Calculated properties

| Crystal | Case | Theory | Remark | E_ads before reaction (negative = bound) [eV] | Reaction energy referenced to the separated reactants [eV] |
|---|---|---|---|---|---|
| Si(100)-(2×1), with one H on each dimer atom | etch step H2O2(g) → H2O (near the surface, with no covalent bond to it) + O (on the site's own Si and its neighbour Ge), with the surface's Si-Ge (the named bond) parted (the first reaction of H2O2 near the Si-Ge dimer bond of (*Ge)2(*GeH)SiH; Ge in place of three of the site's Si neighbours), 1.18 nm² cell | RPBE//r²SCAN+rVV10 | not checked against measurements | 0.09 | -3.92 |